Formula & Symmetry & Theory & Lowest zone-center optical phonon frequency (negative if imaginary) [cm-1] \\
\hline
RbMg2AsSe & I-4m2 & PBEsol+D3 & 43.23 \\
orthorhombic LuYIn$_{4}$Ga$_{2}$ & Pmm2, #25 & SevenNet-0 (machine-learned potential) & 43.99 \\
cubic Ca$_{3}$CSe & Pm$\bar{3}$m, #221 & PET-OMat-S (machine-learned potential) & -30.70 \\
PbSi5Ge6 & Pmm2 & PET-OMAD-S (machine-learned potential) & 34.82 \\